Calculated properties

When an inhibitor layer of benzaldehyde (bound by benzaldehyde + H* → C7H7O*) on a-Si3N4 with an areal density of 4.3 per nm² for NH2 and 4.3 per nm² for NH (in-plane cell area 1.16 nm², areal density of 0.9 molecules/nm²) is calculated with r2SCAN+rVV10 (remark: one patch of a glass that a learned potential made; the slab has a lower form; this layer may not form), the mean length of the C-N bonds to the surface is 1.45 Å, the mean Bader charge of a molecule's largest adsorbed fragment is 0.31 e and the change in the cell's dipole moment from the uninhibited surface (positive if its positive end points outward) is -0.39 e Å.